Calculated properties

Cu4O3 (112) (I41/amd) | the study of adsorption in BEEF-vdW (on RPBE's structures) | BEEF-vdW ensemble spread of the O* binding energy: 0.28 eV | standard deviation σ_BEEF of the binding energy of adsorbed OH: 0.22 eV | BEEF-vdW ensemble spread of the difference between the O* and OH* binding energies: 0.16 eV
AlZn2Pt (F-43m) | DFT (r2SCAN) | mean atomic volume: 14.2 Å³ per atom
CsAu2Bi2 (P21/m), (001) surface | r²SCAN+rVV10 | specific surface energy: 0.49 J m-2
Al3Ir (10-10) (P63/mmc) | RPBE (remark: on (10−10), nearest to Al) | RPBE activation energy for H2O* dissociation: 0.29 eV | H2O dissociation TS energy (RPBE): -0.13 eV